DFT-PBEsol gives a thin (101)-oriented layer of FePt4Pd (about 11 Å thick, with Ni for the outermost Pt) an electron work function of 4.77 eV. HISS gives the (110) surface of Tl2Cu2GeTe4 (Fmm2) (12.4 Å film) a calculated bandgap energy of 1.43 eV. BEEF-vdW predicts that a C-for-N substitution (next to 2 Ta, 3 Ti and 1 Zr) in ZrTi2TaN4 (P2/m) (1 in 16) (remark: doubtful: it includes the strain energy of another functional's geometry) has a ΔE_sub of 0.77 eV. DFT-HSE06 gives Ti2Ru3RhAl2 (Pmm2) a density of states within about 0.4 eV of the Fermi energy of 0.252 states/eV per atom. DFT-r2SCAN predicts that a (001)-oriented surface of Ir8Rh2Co (C2/m) (5.8 Å film) has an electron work function of 4.97 eV. DFT-HSE06 predicts that BaSc2Pt2 (I4/mmm) has a density of states within about 0.4 eV of the Fermi energy of 0.660 states/eV per atom. DFT-PBEsol predicts that an Au-for-Al substitution (next to 10 Al and 2 Mo) in MoAl5 (C2/c) (1 in 30) has a density of states within about 0.4 eV of the Fermi energy of 0.212 states/eV per atom. HISS predicts that a two-dimensional crystal of Mn2GeBr6 (C2/m) (2 layers) has a conduction-band effective mass of 0.45 m₀.